Computed values

tBuOH adsorbed on bare anatase TiO2(101), molecular adsorption, coverage 0.86 nm⁻²; r2SCAN+rVV10; ΔE<sub>ads</sub> (negative means binding) -1.29 eV
N,N'-di-tert-butylacetamidine adsorbed on α-cristobalite SiO2(101) with 4.9 single silanols per nm², molecular adsorption, coverage 0.61 nm⁻²; HSE06-D3//r2SCAN+rVV10 (remark: the same calculation in r2SCAN+rVV10 missed its lab check); ΔE<sub>ads</sub> (negative means binding) -1.23 eV
SiF3N(CH3)2 adsorbed on Si-terminated NiSi2(111); optB88-vdW//rev-vdW-DF2 (remark: the same calculation in rev-vdW-DF2 missed its lab check); binding energy to the surface (negative if bound) -0.61 eV; ΔE<sub>f</sub> (references: CH<sub>4</sub>(g), NH<sub>3</sub>(g), SiH<sub>4</sub>(g), HF(g), H<sub>2</sub>(g)) -3.39 eV
Hf(OiPr)4 adsorbed on Mo(110), with half a layer of O in threefold hollows (2×1), molecular adsorption, coverage 0.55 nm⁻²; rev-vdW-DF2 (remark: not checked against measurements; counts from the monomer, though the vapour can be largely dimers); ΔE<sub>ads</sub> (negative means binding) -2.64 eV